DFT results

Task: estimate the HSE result for V₂AlC MAX phase.
Answer: density of states within about 0.4 eV of the Fermi energy 0.402 states/eV per atom

Task: estimate the BEEF-vdW result for Co₂Ni₂Si₃Ge₅ (Cm).
Answer: density of states within about 0.4 eV of the Fermi energy 0.297 states/eV per atom